First-principles data

With r2SCAN+rVV10, we obtain for In(101) deposited on V₃B₂(201) a work of separation of 2.34 J/m², a shortest distance across of 2.47 Å and a contact potential of -0.632 eV.
Calculations on Hf₅Si₃(0001) deposited on Ru(0001) with r2SCAN+rVV10 yield a work of separation of 4.69 J/m², a shortest distance across of 2.37 Å and a contact potential of -0.884 eV.
With r2SCAN+rVV10, we obtain for K₂Pt(110) deposited on KSmS₂(0001) a work of separation of 0.582 J/m², a shortest distance across of 3.00 Å and an interface dipole of 1.75 eV.
Calculations on LaRh(111) deposited on Ba₂ZrO₄(001), lattice match 2 with r2SCAN+rVV10 (remark: this method failed a lab check: work of separation) yield a work of separation of 1.39 J/m².
Calculations on BaZrO₃(110) deposited on tetragonal HfO₂(100) with r2SCAN+rVV10 yield a work of separation of 1.94 J/m², a shortest distance across of 2.01 Å and an interface dipole of 0.0293 eV.
Calculations on P63/mmc Ru(10-11) on I41/amd HfSiO4(110) with r2SCAN+rVV10 (remark: this method failed a lab check: work of separation) yield a work of separation of 1.43 J/m².
With r2SCAN+rVV10, we obtain for Sr₂Si(100) deposited on YCrO₃(110) a work of separation of 2.10 J/m², a shortest distance across of 2.29 Å and an interface dipole of -0.745 eV.
Calculations on Cu₂SnTe₃(010) deposited on CuSe₂(101) with r2SCAN+rVV10 yield a work of separation of 0.468 J/m², a shortest distance across of 2.42 Å and a contact potential of -0.881 eV.